[ωB97X-D3(BJ)] gaseous WCl5(OtBu), name: (tert-butoxo)pentachlorotungsten: maximum Cl-W-O angle = 176 °